First-principles data

free pair of neutral copper and rhenium atoms, lowest electronic state found, head-on collision, by centre-of-mass energy by scalar-relativistic ωB97M-V (remark: not checked against measurements; lacks spin-orbit coupling, which matters here) → internuclear separation at closest approach for E = 1 eV 1.951 Å, internuclear separation at closest approach for E = 3 eV 1.811 Å, internuclear separation at closest approach for E = 10 eV 1.588 Å, internuclear separation at closest approach for E = 30 eV 1.344 Å, internuclear separation at closest approach for E = 100 eV 1.083 Å
gaseous TaCl4(O2CH), name: tetrachloro(formato)tantalum by ωB97M-V without VV10//ωB97X-D3(BJ) (remark: not checked against measurements) → mean static electronic polarizability volume α′ 17.4 Å^3
substitutional fluorine impurity (F_O) in low-density (5.53 g cm⁻³) amorphous InGaZnO4, at an O site originally bonded to Ga at 1.81 Å, Ga at 1.90 Å, In at 2.14 Å by HSE06 (remark: a learned potential made the glass; not checked against measurements; one site in one model; includes a lasting rearrangement of the glass) → charge-state transition level (+1/−1) under the CBM -0.83 eV
Rh(CH3NC(CH3)NCH2)(CO)2 on Rh(111) by optB88-vdW//rev-vdW-DF2 (remark: the same calculation in rev-vdW-DF2 missed its lab check; a bond is so stretched that an adsorbate may be little more than its pieces; a ligand is bound by another atom than usual) → energy of formation from Rh(s), CH4(g), NH3(g), H2O(g) and H2(g) 5.63 eV
5-layer WS2 with AbA BcB AbA BaB AcA stacking, sites lettered from the bottom, anions in capitals by optB86b-vdW (remark: not checked against measurements) → a (constrained to the monolayer lattice constant aML) 3.168 Å, binding energy per interface between layers 25.18 meV Å⁻², electrostatic potential step Δφ across the slab (vacuum above minus below) -57.3 mV, out-of-plane 2D polarization (positive upward) -0.507 pC/m
amorphous 1:3:6 indium-gallium-zinc oxide, O atom (of a hydroxyl; neighbours Zn at 1.97 Å (which has 4 O), In at 2.14 Å (5 O); H at 0.970 Å; 0.97 Å from the defect) at interstitial H (charge +1; as a hydroxyl; nearest metals Zn at 2.5 Å, Zn at 2.5 Å, In at 2.7 Å, Ga at 2.9 Å and Zn at 3.0 Å) by r2SCAN (remark: not checked against measurements; a learned potential made the glass; the structure isn't a minimum in HSE06; without the cell's charged background, about 0.2 eV higher per unit of positive charge; with the core hole its sign may differ) → ΔEB(O 1s, initial state) with respect to the pristine-film O average 0.56 eV, O 1s BE shift (initial state only, same atom, defective minus pristine) 1.00 eV
wurtzite AlN, carbon interstitial, charge +4, atom: C with 3 N at 1.38 Å and 3 Al at 2.20 Å, part of the defect by HSE06 ΔSCF on r2SCAN geometries (remark: such values missed their lab check) → C 1s core-level shift with respect to C_N in the -1 charge state 11.34 eV
bare TiN(100), reaction [C6H6N]* + MoOCl4 → Cl* + [C6H6N]MoOCl3 at a full inhibitor layer of aniline (bound by aniline → C6H6N* + ½ H2; 4.5 per nm²), 1.78 nm² cell by rev-vdW-DF2//r2SCAN+rVV10 (remark: not checked against measurements; an unconfirmed saddle; its electronic state is in doubt; other bonds change too; the adsorbed precursor is ionized, so this holds only at about one per cell) → activation energy Ea referenced to the adsorbed state 1.17 eV
gaseous CCl, name: chloromethylidyne radical by B2GP-PLYP-D3(BJ)//ωB97X-D3(BJ) (remark: not checked against measurements) → IE_v 9.10 eV, vertical electron affinity (VEA) 0.86 eV, vertical detachment energy (VDE) of the anion 1.56 eV
gas-phase reaction BCl3 + HN(CH3)2 → BCl2N(CH3)2 + HCl by ωB97X-D3(BJ) → r_B–N (new bond in product 1) 1.39 Å, Mayer bond order of the new B-N bond in the first product 1.48, Hirshfeld partial charge on the B atom of the first product 0.16 e, newly formed H–Cl bond distance in product 2 1.28 Å, Mayer bond order (MBO) of the newly formed H–Cl bond in the second product 0.99
Al(C2H5)3(ads) → Al(C2H5)2(ads) + C2H5(ads) on RuAl(100) with Al termination by r2SCAN+rVV10//rev-vdW-DF2 (remark: this method puts whole depositions too far uphill) → reaction energy relative to isolated adsorbed species, without coadsorbate interactions 0.48 eV
L21 ScAg2In, r2SCAN structure by PBEsol → product of bulk resistivity and electron mean free path, ρ₀λ, for constant mean free path 14.9 ×10⁻¹⁶ Ω m²
interstitial H in amorphous In-Ga-Zn oxide (In:Ga:Zn = 3:1:1), 168-atom sample no. 7 by HSE06 (remark: a learned potential made the glass; the activation energy is too high, to judge by measurements) → long-range migration barrier from the lowest-energy site, charge state +1 1.27 eV
*CH3CHCH → *CH3CCH + *H on t-MoSi2(112) (tetragonal phase, Si-terminated) by RPBE//rev-vdW-DF2 (remark: not checked against measurements) → reaction energy relative to isolated adsorbed species, without coadsorbate interactions 0.46 eV
zinc-blende Ge0.5Si0.5, phosphorus substitutional on germanium, in the growth that favours it most, with chemical potentials relative to the elements of -0.36 eV for P and 0 eV for Ge by r2SCAN with HSE06 band edges (remark: not checked against measurements) → formation energy at the VBM for charge state +1 0.03 eV, formation energy with the Fermi level at midgap 0.57 eV
4H-SiC(0001), with one H on each top Si atom, O atom (in OH; bonded to H, and to Si of the surface; donating an H bond to O) of reacted O2 (split into 2 × OH (with H from the slab, on Si)), coverage 1.02 per nm² by PBEsol ΔSCF on r2SCAN+rVV10 geometries (remark: other products may be lower) → O 1s core-level binding energy (CLBE, from the surface's pre-adsorption vacuum level, aligned to one measured peak) 536.96 eV